We ran B3LYP on mercury chloride (HgCl2) [P-3m1] (remark: doubtful: it includes the strain energy of another functional's geometry) and found that its relative energy E_rel (reference: Pnma structure) is 79.96 meV per atom. When ZrGe [P63/mmc] (started as wurtzite) is calculated with LAK (remark: doubtful: it includes the strain energy of another functional's geometry), the relative energy E_rel (reference: Pnma structure) is 408.1 meV per atom.